At the r2SCAN+rVV10 level, Ge2SSe2Te (Cm) shows an enthalpy of formation of -0.22 eV/atom.
According to HSE06, AgAuCdGeTe4 (I-4) has an enthalpy of formation of -0.24 eV/atom.
According to rVV10, HfPt3S6Se2 (P3m1) has an enthalpy of formation of -0.73 eV/atom.
At the r²SCAN level, BaCaP2Zn (Cmc2_1) shows an enthalpy of formation of -1.16 eV/atom.